DFT results

Q: What does r2SCAN give for Ag_Ga in beta-gallia (most stable configuration of each charge state) (remark: the supercell may bias an open shell's anisotropy; not checked against measurements)?
A: The lowest principal value of the elastic dipole (positive if it expands the crystal) (charge -1, Fermi level at the valence band top) is 9.8 eV, the middle principal value of the elastic dipole (positive if it expands the crystal) (charge -1, Fermi level at the valence band top) is 10.6 eV and the highest principal value of the elastic dipole (positive if it expands the crystal) (charge -1, Fermi level at the valence band top) is 15.8 eV.

Task: estimate the r2SCAN result for Fe_Hf in monoclinic hafnium dioxide (P21/c, no. 14) (most stable configuration of each charge state) (remark: the supercell may bias an open shell's anisotropy; not checked against measurements).
Answer: lowest principal value of the elastic dipole (positive if it expands the crystal) (charge -1, Fermi level at the valence band top) -6.3 eV, middle principal value of the elastic dipole (positive if it expands the crystal) (charge -1, Fermi level at the valence band top) -1.9 eV and highest principal value of the elastic dipole (positive if it expands the crystal) (charge -1, Fermi level at the valence band top) 0.4 eV

Task: estimate the r2SCAN result for Hf_i in c-elemental silicon (at the global minimum of its migration energy profile) (remark: this method missed its lab check).
Answer: lowest principal value of the elastic dipole (positive if it expands the crystal) (charge 0) 6.5 eV, middle principal value of the elastic dipole (positive if it expands the crystal) (charge 0) 6.8 eV and highest principal value of the elastic dipole (positive if it expands the crystal) (charge 0) 6.8 eV

Q: What does r2SCAN give for Ru_Al in wurtzite aluminium nitride (most stable configuration of each charge state) (remark: not checked against measurements)?
A: The lowest principal value of the elastic dipole (positive if it expands the crystal) (charge +1, Fermi level at the valence band top) is 3.2 eV, the middle principal value of the elastic dipole (positive if it expands the crystal) (charge +1, Fermi level at the valence band top) is 3.2 eV and the highest principal value of the elastic dipole (positive if it expands the crystal) (charge +1, Fermi level at the valence band top) is 8.0 eV.

Q: What does r2SCAN give for Ti_i in 4H-carborundum (P63mc, no. 186) (most stable configuration of each charge state) (remark: not checked against measurements)?
A: The lowest principal value of the elastic dipole (positive if it expands the crystal) (charge +1, Fermi level at the valence band top) is 7.5 eV, the middle principal value of the elastic dipole (positive if it expands the crystal) (charge +1, Fermi level at the valence band top) is 23.4 eV and the highest principal value of the elastic dipole (positive if it expands the crystal) (charge +1, Fermi level at the valence band top) is 23.4 eV.

Q: What does HSE06 give for the N_O–As_Si pair in quartz (silicon(IV) oxide) (P3221, no. 154) (most stable configuration of each charge state) (remark: not checked against measurements)?
A: The lowest principal value of the elastic dipole (positive if it expands the crystal) (charge 0) is -2.2 eV, the middle principal value of the elastic dipole (positive if it expands the crystal) (charge 0) is -0.9 eV and the highest principal value of the elastic dipole (positive if it expands the crystal) (charge 0) is 2.2 eV.

Task: estimate the DD-r²SCAN result for C on O's site in alpha-Al2O3 (R-3c) (in its lowest form at each charge) (remark: the supercell may bias an open shell's anisotropy; not checked against measurements).
Answer: lowest principal value of the elastic dipole (positive if it expands the crystal) (charge -1, Fermi level at the valence band top) 3.3 eV, middle principal value of the elastic dipole (positive if it expands the crystal) (charge -1, Fermi level at the valence band top) 15.7 eV and highest principal value of the elastic dipole (positive if it expands the crystal) (charge -1, Fermi level at the valence band top) 17.0 eV